Simulation summary

Formula; Symmetry; Case; Theory; Remark; Result; observed
(100) ZnIr3 surface; No. 139; film thickness 7.6 Å; vdW-DF3-opt2; doubtful: it includes the strain energy of another functional's geometry; surface energy 2.75 J/m²; -
BiAu7; No. 225; -; r2SCAN+D3(BJ)-ATM+SOC; -; density of states within about 0.4 eV of the Fermi level 0.337 states/eV per atom; -
Al2Au2Dy; No. 129; -; DFT-PBEsol; -; formation energy -0.74 eV per atom; -
(0001) Au3Pd3Sc surface; No. 148; film thickness 9.3 Å; r2SCAN+SOC; -; work function 4.83 eV; -
BiZnO3; No. 2; -; DFT-r2SCAN; -; "lattice constant a 5.495 Å; lattice constant b 5.685 Å; lattice constant c 7.997 Å"; -
Al3Au2PtTiZrHf; No. 6; -; r2SCAN-L; doubtful: it includes the strain energy of another functional's geometry; energy of mixing from HfZr2PtAu2Al3 and HfTi2PtAu2Al3 in the Amm2 structure 0.915 meV/atom; -
(100) SnIrCa surface; No. 129; film thickness 11.0 Å; DFT-r2SCAN; -; surface energy 0.93 J/m²; -
(111) V surface; No. 229; film thickness 3.4 Å; DFT-PBEsol; -; surface energy 2.88 J/m²; V (bcc, Im-3m): mean surface energy = 2.5 J/m²
(001) Fe4Mn surface; No. 69; film thickness 9.9 Å; rMS-RPBEl; -; "density of states within about 0.2 eV of the Fermi level 0.865 states/eV per atom; spin polarisation near the Fermi level 1.32 %; largest spin moment on one atom 2.624 μB"; -
GaInS3; No. 169; Cd_In, substitution level 1/6; DFT-r2SCAN; -; "net spin moment of the cell 1 μB; largest spin moment on one atom 0.235 μB"; -
VZrHfS6; No. 8; two-dimensional (2D) nanosheet, 1L; r2SCAN+D3(BJ)-ATM; doubtful: it includes the strain energy of another functional's geometry; formation energy -1.50 eV per atom; -
Al4PAsSb2; No. 38; Se_P, substitution level 1/4; MACE-MPA-0 (machine-learned potential); -; substitution energy -0.10 eV; -